{"formula": "c-BP", "case": "Al interstitial (Al_i)", "xc": "DFT (r2SCAN)", "nearest-neighbor Al-B distance (charge state 0) [Å]": 1.98}